{"compound": "InGaSe2", "space_group": "P4/mmm", "system": "(110) surface, 8.5 Å film", "method": "GGA-PBEsol", "mean distance to the nearest neighbour [Å]": 2.786, "distance between the film's outermost nuclei [Å]": 5.901, "shortest distance between two atoms [Å]": 2.713}
{"compound": "SnSiO4", "space_group": "Pc", "system": "(010) surface, 5.3 Å film", "method": "GGA-PBEsol", "mean distance to the nearest neighbour [Å]": 1.691, "distance between the film's outermost nuclei [Å]": 3.225, "shortest distance between two atoms [Å]": 1.615}
{"compound": "rock-salt TiN(001) surface", "system": "14.7 Å thick film", "method": "GGA-PBEsol", "mean distance to the nearest neighbour [Å]": 2.070, "distance between the film's outermost nuclei [Å]": 12.74, "shortest distance between two atoms [Å]": 1.985}
{"compound": "tetragonal ordered Sn₀.₅Ge₀.₅Te(110) surface", "space_group": "P4/mmm, tetragonal", "system": "9.1 Å thick film", "method": "GGA-PBEsol", "mean distance to the nearest neighbour [Å]": 2.934, "distance between the film's outermost nuclei [Å]": 6.114, "shortest distance between two atoms [Å]": 2.788}
{"compound": "monoclinic Pd₅Cu₂(100) surface", "space_group": "C2/m, monoclinic", "system": "16.4 Å thick film", "method": "GGA-PBE", "mean distance to the nearest neighbour [Å]": 2.643, "distance between the film's outermost nuclei [Å]": 15.27, "shortest distance between two atoms [Å]": 2.607}
{"compound": "Ruddlesden-Popper Ba₂SnO₄(001) surface", "space_group": "I4/mmm, tetragonal", "system": "19.9 Å thick film", "method": "GGA-PBEsol", "mean distance to the nearest neighbour [Å]": 2.250, "distance between the film's outermost nuclei [Å]": 17.39, "shortest distance between two atoms [Å]": 2.047}
{"compound": "W₂MoTeS₂Se₃", "system": "atomically thin sheet", "method": "GGA-PBE", "mean distance to the nearest neighbour [Å]": 2.507, "height between the outermost atoms [Å]": 3.606, "lattice constant a [Å]": 3.307, "lattice constant b [Å]": 17.16, "mean distance from S to its 3 nearest neighbours [Å]": 2.426, "mean distance from Te to its 3 nearest neighbours [Å]": 2.720}
{"compound": "hexagonal ZrS₂", "space_group": "P6₃mc, hexagonal", "system": "atomically thin sheet, 3-layer", "method": "PBE+D3(BJ)", "mean distance to the nearest neighbour [Å]": 2.559, "height between the outermost atoms [Å]": 14.54, "mean spacing of the layers [Å]": 5.809}
{"compound": "L12 Pt₃Zn(111) surface", "space_group": "Pm3̄m, cubic", "system": "4.5 Å thick film", "method": "LDA", "mean distance to the nearest neighbour [Å]": 2.672, "distance between the film's outermost nuclei [Å]": 2.281, "shortest distance between two atoms [Å]": 2.660}
{"compound": "AlPO4", "space_group": "P21", "method": "GGA-PBE", "remark": "doubtful", "mean distance to the nearest neighbour [Å]": 1.568}
{"compound": "C40 HfSn₂(0001) surface", "system": "7.7 Å thick film", "method": "GGA-PBE", "mean distance to the nearest neighbour [Å]": 2.999, "distance between the film's outermost nuclei [Å]": 5.413, "shortest distance between two atoms [Å]": 2.892}
{"compound": "trigonal HfSSe", "space_group": "P3m1, trigonal", "system": "atomically thin sheet, 1L", "method": "PBE+D3(BJ)", "mean distance to the nearest neighbour [Å]": 2.589, "height between the outermost atoms [Å]": 3.042, "lattice constant a [Å]": 3.672}
{"compound": "orthorhombic ordered W₀.₅Mo₀.₅Se₂", "space_group": "Pmmn, orthorhombic", "system": "atomically thin sheet, 1L", "method": "PBE+D3(BJ)", "mean distance to the nearest neighbour [Å]": 2.534, "height between the outermost atoms [Å]": 3.364, "lattice constant a [Å]": 3.285, "lattice constant b [Å]": 5.692}
{"compound": "hexagonal ZrN(101̄0) surface", "space_group": "P6₃/mmc, hexagonal", "system": "8.2 Å thick film", "method": "GGA-PBEsol", "mean distance to the nearest neighbour [Å]": 2.231, "distance between the film's outermost nuclei [Å]": 6.708, "shortest distance between two atoms [Å]": 2.170}
{"compound": "orthorhombic CaBr₂(001) surface", "system": "6.5 Å thick film", "method": "GGA-PBEsol", "mean distance to the nearest neighbour [Å]": 2.778, "distance between the film's outermost nuclei [Å]": 4.391, "shortest distance between two atoms [Å]": 2.770}
{"compound": "rhombohedral SnZnSSe", "space_group": "R3m, rhombohedral", "system": "atomically thin sheet, 3-layer", "method": "rev-vdW-DF2", "mean distance to the nearest neighbour [Å]": 2.504, "height between the outermost atoms [Å]": 20.68, "mean spacing of the layers [Å]": 7.907}